Calculated properties

crystal & symmetry & case & functional & ionization potential (IP) [eV] & experiment \\
\hline
NaTaTe$_2$(100) slab & P2$_1$/m, #11 & - & r²SCAN+rVV10 & 4.34 & - \\
LuMg$_2$O$_6$Sb(2-1-16) slab & R-3, #148 & - & r²SCAN & 5.47 & - \\
MgMo2O4 & Fd-3m & (100) surface & r²SCAN+U & 4.00 & - \\
Ca$_4$CuI$_{12}$NaRb$_2$(001) slab & C2/m, #12 & - & r²SCAN+rVV10 & 5.86 & - \\
molybdenum ditelluride(0001) slab & R32, #155 & - & r²SCAN+D4 & 5.04 & MoTe2 (P63/mmc): ionisation energy = 4.9 eV ((0001) face, photoemission) \\
Bi$_2$S$_2$Se(100) slab & P2$_1$/m, #11 & - & r²SCAN+D4 & 5.91 & - \\
zinc-blende indium antimonide(110) slab & F-43m, #216 & - & r²SCAN+rVV10 & 4.73 & ionisation energy = 4.77 eV (single crystal, (110) face, 300 K, p-type, 5e14 cm-3, photoelectric emission) \\
Ca$_5$Cd$_2$S$_6$Se$_3$Sr$_2$(01-16) slab & P-3m1, #164 & - & r²SCAN+rVV10 & 4.38 & - \\
AgBa$_3$CdF$_3$S$_3$(106) slab & Pmmn, #59 & - & r²SCAN & 3.48 & - \\
Cu$_2$Se$_5$Sr$_2$Zr(10-1) slab & C2/m, #12 & - & r²SCAN & 4.84 & - \\
ZnSnN2 & P-4m2 & (112) surface & r²SCAN & 5.55 & - \\
Bi$_2$CdGeS$_6$(010) slab & Pmn2$_1$, #31 & - & r²SCAN+rVV10 & 6.32 & - \\